Calculated properties

Compound	Symmetry	Theory	Result
post-perovskite NaZnF3	Cmcm	r²SCAN	V_zz(Na) 0.31 ×10²¹ V/m²; η of the EFG at Na 0.59; size of the Na NMR quadrupolar coupling C_Q 0.777 MHz; highest nuclear quadrupole resonance frequency of sodium 0.410 MHz; V_zz(Zn) 2.09 ×10²¹ V/m²; η of the EFG at Zn 0.44
Sr2PdZrO6	P21/c	r²SCAN	V_zz(Sr) -3.72 ×10²¹ V/m²; η of the EFG at Sr 0.69; size of the Sr NMR quadrupolar coupling C_Q 27.5 MHz; highest nuclear quadrupole resonance frequency of strontium 4.39 MHz; V_zz(Zr) 0.57 ×10²¹ V/m²; η of the EFG at Zr 0.64
CuKCs₂Cl₆	Fm3̄m	r2SCAN+rVV10	V_zz(Cl) 17.0 ×10²¹ V/m²; η of the EFG at Cl 0.00; size of the Cl NMR quadrupolar coupling C_Q 33.5 MHz; highest nuclear quadrupole resonance frequency of chlorine 16.7 MHz
Gd₃IO₈	Cmcm	r²SCAN	V_zz(I) 2.88 ×10²¹ V/m²; η of the EFG at I 0.43; size of the I NMR quadrupolar coupling C_Q 47.9 MHz; highest nuclear quadrupole resonance frequency of iodine 13.9 MHz
BaPdAl2	Cmcm	r²SCAN	V_zz(Ba) 13.8 ×10²¹ V/m²; η of the EFG at Ba 0.93; size of the Ba NMR quadrupolar coupling C_Q 78.7 MHz; highest nuclear quadrupole resonance frequency of barium 44.7 MHz; V_zz(Pd) 8.26 ×10²¹ V/m²; η of the EFG at Pd 0.21
MgPaI6	C2/m	r2SCAN+rVV10	V_zz(Mg) 0.95 ×10²¹ V/m²; η of the EFG at Mg 0.18; size of the Mg NMR quadrupolar coupling C_Q 4.55 MHz; highest nuclear quadrupole resonance frequency of magnesium 1.36 MHz
La4Y5	I4/mmm	r²SCAN	V_zz(La) -3.84 ×10²¹ V/m²; η of the EFG at La 0.37; size of the La NMR quadrupolar coupling C_Q 19.1 MHz; highest nuclear quadrupole resonance frequency of lanthanum 4.04 MHz
La₄N₂Te₂S	C2/m	r2SCAN+rVV10	V_zz(N) -1.49 ×10²¹ V/m²; η of the EFG at N 0.63; size of the N NMR quadrupolar coupling C_Q 0.735 MHz; highest nuclear quadrupole resonance frequency of nitrogen 0.667 MHz; V_zz(Te) -2.06 ×10²¹ V/m²; η of the EFG at Te 0.04
Tl₂NiSe₂O₆	C2/m	r2SCAN+U+rVV10	V_zz(Se) -35.4 ×10²¹ V/m²; η of the EFG at Se 0.07
CsGd2CuS4	Cmcm	r2SCAN+rVV10	V_zz(Cs) -5.38 ×10²¹ V/m²; η of the EFG at Cs 0.72; size of the Cs NMR quadrupolar coupling C_Q 0.447 MHz; highest nuclear quadrupole resonance frequency of cesium 0.090 MHz; V_zz(Gd) 2.58 ×10²¹ V/m²; η of the EFG at Gd 0.02
NiMgBi₂O₆	P2₁/c	r2SCAN+U	V_zz(Bi) -17.5 ×10²¹ V/m²; η of the EFG at Bi 0.37; size of the Bi NMR quadrupolar coupling C_Q 179 MHz; highest nuclear quadrupole resonance frequency of bismuth 29.5 MHz; V_zz(Mg) 0.78 ×10²¹ V/m²; η of the EFG at Mg 0.63
AlMgCa	Pmmn	r²SCAN	V_zz(Ca) 0.14 ×10²¹ V/m²; η of the EFG at Ca 0.91; size of the Ca NMR quadrupolar coupling C_Q 0.141 MHz; highest nuclear quadrupole resonance frequency of calcium 0.028 MHz; V_zz(Mg) 0.76 ×10²¹ V/m²; η of the EFG at Mg 0.77
RbYbS2	R-3m	r2SCAN+rVV10	V_zz(Rb) -7.30 ×10²¹ V/m²; η of the EFG at Rb 0.00; size of the Rb NMR quadrupolar coupling C_Q 23.6 MHz; highest nuclear quadrupole resonance frequency of rubidium 11.8 MHz; V_zz(S) 1.64 ×10²¹ V/m²; η of the EFG at S 0.06
Pd6AuGa2	Fmmm	r²SCAN	V_zz(Ga) -1.94 ×10²¹ V/m²; η of the EFG at Ga 0.16; size of the Ga NMR quadrupolar coupling C_Q 8.01 MHz; highest nuclear quadrupole resonance frequency of gallium 4.02 MHz
Sn₂CsCl₅	I4/mcm	r2SCAN+rVV10	V_zz(Cs) 0.37 ×10²¹ V/m²; η of the EFG at Cs 0.00; size of the Cs NMR quadrupolar coupling C_Q 0.030 MHz; highest nuclear quadrupole resonance frequency of cesium 0.007 MHz; V_zz(Sn) 14.6 ×10²¹ V/m²; η of the EFG at Sn 0.77
AgMg₂La₃	P4/mmm	r²SCAN	V_zz(Mg) 0.30 ×10²¹ V/m²; η of the EFG at Mg 0.00; size of the Mg NMR quadrupolar coupling C_Q 1.47 MHz; highest nuclear quadrupole resonance frequency of magnesium 0.440 MHz; V_zz(Ag) -3.01 ×10²¹ V/m²; η of the EFG at Ag 0.00
Ir₄BaB₄	P4₂/n	r²SCAN	V_zz(Ba) 15.5 ×10²¹ V/m²; η of the EFG at Ba 0.00; size of the Ba NMR quadrupolar coupling C_Q 88.5 MHz; highest nuclear quadrupole resonance frequency of barium 44.2 MHz; V_zz(B) 1.34 ×10²¹ V/m²; η of the EFG at B 0.81
Pt₉CaSr₂	R3̄m	r²SCAN	V_zz(Sr) 0.21 ×10²¹ V/m²; η of the EFG at Sr 0.00; size of the Sr NMR quadrupolar coupling C_Q 1.58 MHz; highest nuclear quadrupole resonance frequency of strontium 0.263 MHz; V_zz(Ca) 3.59 ×10²¹ V/m²; η of the EFG at Ca 0.00
La2Pd5Cu2In	P4/mbm	r²SCAN	V_zz(La) 9.56 ×10²¹ V/m²; η of the EFG at La 0.37; size of the La NMR quadrupolar coupling C_Q 47.6 MHz; highest nuclear quadrupole resonance frequency of lanthanum 10.1 MHz; V_zz(Cu) -6.14 ×10²¹ V/m²; η of the EFG at Cu 0.69
LaRhTl	P-62m	r²SCAN	V_zz(La) 3.54 ×10²¹ V/m²; η of the EFG at La 0.42; size of the La NMR quadrupolar coupling C_Q 17.6 MHz; highest nuclear quadrupole resonance frequency of lanthanum 3.71 MHz; V_zz(Tl) 5.08 ×10²¹ V/m²; η of the EFG at Tl 0.18
Be4H7Br	Pmn21	r²SCAN	V_zz(Br) -22.7 ×10²¹ V/m²; η of the EFG at Br 0.67; size of the Br NMR quadrupolar coupling C_Q 170 MHz; highest nuclear quadrupole resonance frequency of bromine 90.9 MHz
Cs2K2CdAs2	R-3m	r2SCAN+rVV10	V_zz(Cs) -0.52 ×10²¹ V/m²; η of the EFG at Cs 0.00; size of the Cs NMR quadrupolar coupling C_Q 0.043 MHz; highest nuclear quadrupole resonance frequency of cesium 0.009 MHz; V_zz(K) 3.10 ×10²¹ V/m²; η of the EFG at K 0.00
Y12Cu6Sn	Im-3	r²SCAN	V_zz(Y) -4.36 ×10²¹ V/m²; η of the EFG at Y 0.15; V_zz(Cu) 6.42 ×10²¹ V/m²; η of the EFG at Cu 0.83; size of the Cu NMR quadrupolar coupling C_Q 34.2 MHz; highest nuclear quadrupole resonance frequency of copper 18.9 MHz
Pt₉Mn₂Sc	P4/mmm	r²SCAN	V_zz(Sc) -0.15 ×10²¹ V/m²; η of the EFG at Sc 0.00; size of the Sc NMR quadrupolar coupling C_Q 0.788 MHz; highest nuclear quadrupole resonance frequency of scandium 0.169 MHz
C₈H₁₆N₆NiO₄	P2₁/c	r2SCAN+rVV10	V_zz(Ni) -17.6 ×10²¹ V/m²; η of the EFG at Ni 0.36; size of the Ni NMR quadrupolar coupling C_Q 69.0 MHz; highest nuclear quadrupole resonance frequency of nickel 35.2 MHz
ScZr2Fe3	P4/mmm	r²SCAN	V_zz(Sc) 0.00 ×10²¹ V/m²; V_zz(Zr) 2.46 ×10²¹ V/m²; η of the EFG at Zr 0.00; size of the Zr NMR quadrupolar coupling C_Q 10.5 MHz; highest nuclear quadrupole resonance frequency of zirconium 3.14 MHz
ZrFeZn4	F-43m	r²SCAN	V_zz(Zr) -0.47 ×10²¹ V/m²; η of the EFG at Zr 0.00; size of the Zr NMR quadrupolar coupling C_Q 2.02 MHz; highest nuclear quadrupole resonance frequency of zirconium 0.606 MHz; V_zz(Fe) -0.18 ×10²¹ V/m²; η of the EFG at Fe 0.00
FeMgLa₄	Immm	r²SCAN	V_zz(Mg) 0.10 ×10²¹ V/m²; η of the EFG at Mg 0.40; size of the Mg NMR quadrupolar coupling C_Q 0.492 MHz; highest nuclear quadrupole resonance frequency of magnesium 0.143 MHz; V_zz(Fe) 2.02 ×10²¹ V/m²; η of the EFG at Fe 0.87
RbLi₂N₃H₆	Cmcm	r2SCAN+rVV10	V_zz(Rb) -0.50 ×10²¹ V/m²; η of the EFG at Rb 0.23; size of the Rb NMR quadrupolar coupling C_Q 1.61 MHz; highest nuclear quadrupole resonance frequency of rubidium 0.813 MHz; V_zz(Li) 0.22 ×10²¹ V/m²; η of the EFG at Li 0.41
BiCa₃P	Pmmn	r2SCAN+rVV10	V_zz(Bi) -23.3 ×10²¹ V/m²; η of the EFG at Bi 0.01; size of the Bi NMR quadrupolar coupling C_Q 238 MHz; highest nuclear quadrupole resonance frequency of bismuth 39.7 MHz; V_zz(P) 1.25 ×10²¹ V/m²; η of the EFG at P 0.69
ordered In₀.₅Ga₀.₅	C2/m	r²SCAN	V_zz(In) -3.69 ×10²¹ V/m²; η of the EFG at In 0.76; size of the In NMR quadrupolar coupling C_Q 68.9 MHz; highest nuclear quadrupole resonance frequency of indium 10.9 MHz; V_zz(Ga) -5.60 ×10²¹ V/m²; η of the EFG at Ga 0.06
Sn₂CuPdSr	I4̄m2	r²SCAN	V_zz(Sn) 11.3 ×10²¹ V/m²; η of the EFG at Sn 0.11